DFT results

- scandium cobalt gallium selenide (Sc2CoGaSe) (No. 129): r²SCAN energy of formation -1.03 eV per atom
- scandium gallium tin oxide (Sc4GaSnO) (No. 63): r²SCAN energy of formation -1.38 eV per atom